DFT results

* wurtzite AlN (P63mc), Zn on Al's site next to Zn on Al's site, charge +1, spin 3/2, about Cs symmetry, nucleus: N with 2 Al at 1.86 to 1.92 Å and 2 Zn at 1.99 Å, 3.27 Å from the atom with the most spin: HSE06 principal ¹⁴N hyperfine value (smallest in size) -0.35 MHz, principal ¹⁴N hyperfine value (middle in size) -4.30 MHz, principal ¹⁴N hyperfine value (largest in size) 19.5 MHz, core-polarization part of the isotropic ¹⁴N hyperfine coupling -9.21 MHz